We ran GAM on Ag<sub>4</sub>WO<sub>5</sub> (space group #87) (ε<sub>biax</sub> = +2% in the (001) plane, all other strains zero) and found that its calculated energy band gap is 0.51 eV.
We ran r²SCAN+rVV10 on Nb<sub>3</sub>C (space group #63) and found that its calculated energy band gap is 0.00 eV.
We ran B1WC on In6GaP4As3 (space group R3m) and found that its calculated energy band gap is 0.77 eV.
When Cu<sub>5</sub>Zn<sub>2</sub>Al (space group #139) is calculated with HSE06 hybrid DFT, the calculated energy band gap is 0.00 eV.
We ran HSEsol on ordered CoGa<sub>0.75</sub>Al<sub>0.25</sub> (space group #166) (pressurized to 6 GPa) and found that its calculated energy band gap is 0.00 eV.
We ran r²SCAN+D3(BJ) on ScBi<sub>3</sub>Se<sub>4</sub>Te<sub>2</sub> (space group #8) and found that its calculated energy band gap is 0.85 eV.
We ran r2SCAN meta-GGA on C<sub>2</sub>Cl<sub>3</sub>N (space group #36) (pressurized to 3 GPa) and found that its calculated energy band gap is 4.58 eV.
We ran MS1 on ordered SrZr<sub>0.5</sub>Hf<sub>0.5</sub>O<sub>3</sub> (space group #14) and found that its calculated energy band gap is 4.37 eV.
We ran DFT-LDA on mercury difluoride (space group #62) and found that its calculated energy band gap is 0.95 eV.
We ran HSEsol on W4CuAgGa2 (space group Pm) (-1.5% biaxial strain in the (001) plane) and found that its calculated energy band gap is 0.00 eV.
We ran LC-ωPBE on SiBi<sub>4</sub>Te<sub>7</sub> (space group #164) ((0001)-plane biaxial strain: +0.75%) and found that its calculated energy band gap is 4.61 eV.
We ran HSE03 on Lu8AsP3Sb4 (space group I4/mmm) and found that its calculated energy band gap is 0.00 eV.
We ran HSE06 hybrid DFT on FeWP<sub>2</sub> (space group #194) and found that its calculated energy band gap is 0.00 eV.
We ran HSE06 hybrid DFT on Al<sub>2</sub>SSe<sub>2</sub> (space group #9) (uniaxial strain ∥ [001]: +1%, transverse dimensions constant) and found that its calculated energy band gap is 3.67 eV.
We ran GW (G0W0@HSE06) on SrPbSn2O6 (space group P42/mcm) and found that its calculated energy band gap is 3.90 eV.
When Ir<sub>3</sub>CuZn<sub>4</sub> (space group #65) is calculated with DFT (PBEsol) (remark: doubtful: it relaxed to a cell whose proportions differ from the given one's by over 8%), the calculated energy band gap is 0.00 eV.